| crystal | system | functional | remark | intrinsic-atomic-orbital (IAO) charge of O (ground state) [e] |
|---|---|---|---|---|
| monoclinic-phase (001) HfO$_{2}$ on top of a-SiO$_{2}$ | O atom (bonded to 3 Si at 1.79 to 1.84 Å; 3.9 Å from the defect's centre; 4.8 Å into the amorphous SiO2 from the other interface) at an O vacancy (charge +2; 6.2 Å into the amorphous SiO2 from the interface) in a stack | HSE06 hybrid DFT | one small model of the interface; includes a wider rearrangement of the stack; not converged with the cell's size | -0.84 |